Simulation summary

1. amorphous indium gallium zinc oxide with an atomic ratio of In:Ga:Zn = 10:1:1, O atom (bonded to 2 In and 1 Zn; 3.59 Å from the defect) at an O vacancy with one H 2.3 Å away (charge -1; as H on metal; the missing O was bonded to 3 In; the metals nearest to the vacant site are In at 1.5 Å, In at 1.9 Å, In at 2.3 Å, In at 3.1 Å and In at 3.5 Å): HSE06 on r2SCAN geometries (remark: such values missed their lab check; a learned potential made the glass; it may ionize in a larger cell; metals trap two of the electrons, and in HSE06 such forms are almost never as stable as charge +1) quadrupole coupling C_Q of ¹⁷O 4.34 MHz
2. In_i near the amorphous SiO2/amorphous InGaZnO4 interface, model 2, 3.7 Å into the amorphous SiO2 from interface 2, bonded to 4 O at charge +3, bonded to 1 O at charge +1: HSE06 (remark: one site in one model) net spin moment (charge state +2) 1 μB, length of the In atom's shortest bond, to O (charge state +2) 2.151 Å, intrinsic atomic orbital (IAO) charge of the In atom (charge state +2) 0.96 e, largest Hirshfeld spin of one atom, on In (charge state +2) 0.64 μB
3. amorphous SiO2 with a surface OH density of 4.1 nm⁻², C atom (in C12H33HfN4; bonded to 3 H and N; C-N 1.44 Å; one of 3 alike) of reacted Hf(NEtMe)4 (turned into C12H33HfN4 (with H from the slab, on O)), coverage 0.69 per nm²: HSE06 ΔSCF on r2SCAN+rVV10 geometries (remark: not checked against measurements; one small patch, and a learned potential made the glass; the surface is metastable, as it has a lower form; other products may be lower) core-level C 1s binding-energy shift (relative to C bonded to 3 H and N in gaseous Hf(NEtMe)4, a mean over 4 such atoms) -0.78 eV
4. dissociation of adsorbed SiH3Cl into adsorbed SiH3 and adsorbed Cl on the Si-terminated (011) surface of IrSi (b < a < c setting) precovered with 5.1 F per nm², 1.57 nm² cell: r2SCAN+rVV10//rev-vdW-DF2 (remark: the same calculation in rev-vdW-DF2 missed its lab check on clean surfaces' barriers) reverse activation barrier from the separately adsorbed products 2.63 eV, energy of the transition state relative to the gas-phase reactant 0.98 eV
5. clean (110) facet of RuAl, ordered monolayer of the alkyne C14H26 (R-C≡CH → RCC* + ½ H2, R = dodecyl), 3.19 molecules per nm², 2 per cell: rev-vdW-DF2 (remark: this kind of calculation missed its lab check; r2SCAN+rVV10's magnetism here may be an artefact) monolayer thickness (from the uncoated surface's top atom to the molecules', not counting H) 10.3 Å
6. HfC (hafnium carbide) in Fm-3m, No. 225, Ag solute, rich limits set by the pure elements or spontaneous vacancies, ignoring other compounds: RPBE on r2SCAN geometries (remark: not checked against measurements) equilibrium activation energy of diffusion as an interstitial, from its most stable site (Hf-rich) 6.75 eV, equilibrium activation energy of diffusion as an interstitial, from its most stable site (C-rich) 5.63 eV
7. OH/H-terminated Si(100)-(2×1) (one of each per dimer, all OH on the same side of the dimer row), reaction O-H* + Ta(NMe2)5 → O-Ta(NMe2)4* + HNMe2 (first ligand exchange), 1.18 nm² cell: rev-vdW-DF2//r2SCAN+rVV10 (remark: r2SCAN+rVV10 missed its lab check on barriers) activation barrier (from the adsorbed state) 0.03 eV, transition-state energy (relative to the separated reactants) -0.82 eV, reverse barrier (from the adsorbed products) 1.37 eV, overall barrier (largest rise from any state to a later one, desorption included) 0.93 eV
8. SiH3I + BH3 → SiH4 + BH2I (gas-phase ligand exchange): PW6B95-D3(BJ)//ωB97X-D3(BJ) (remark: not checked against measurements) reaction enthalpy at 298 K -0.4 kJ/mol
9. Ni3Si in Pm-3m, dissolved La, rich limits set by the pure elements or spontaneous vacancies, ignoring other compounds: RPBE on r2SCAN geometries (remark: the same calculation in r2SCAN missed its lab check; this route is in doubt) equilibrium activation energy of diffusion by Ni vacancies, from its most stable site (Ni-rich) 4.06 eV, equilibrium activation energy of diffusion by Ni vacancies, from its most stable site (Si-rich) 1.22 eV
10. bare W(110), surface W atom (bonded to 10 W, and to Ru of the adsorbate; 0.1 Å above the adsorbate-free surface's top heavy atom) beside the adsorbed product of the step Ru(dmbd)(CO)3 → Ru(dmbd)(CO)2* + CO* (dmbd = 2,3-dimethylbutadiene), coverage 0.88 per nm²: RPBE ΔSCF on r2SCAN+rVV10 geometries (remark: its lab check passed, but had no case like this; the product may have lower forms) core-level W 4f7/2 binding energy (from the Fermi level, calibrated to one measured line) 31.42 eV, core-level W 4f7/2 binding-energy shift (relative to the substrate's own line) 0.03 eV
11. dissociation of adsorbed Si3H8 into adsorbed SiH3SiHSiH3 and H on Mo/Si-terminated tetragonal MoSi2(110): harmonic transition-state theory on RPBE//rev-vdW-DF2 (remark: it probably has a faster way to split) log10 of the reaction probability per collision from the gas (300 °C) 0.0
12. gas-phase dissociative ionization e⁻ + TeH(OtBu) → TeH + OtBu⁺ (rearranged) + 2 e⁻: B2GP-PLYP-D3(BJ)//ωB97X-D3(BJ) (remark: not checked against measurements) thermochemical threshold energy at 0 K 7.94 eV